Task: estimate the r²SCAN result for a (1 0 2) slab of ZnCuAgSiTe4 (No. 82).
Answer: surface energy 0.33 J m-2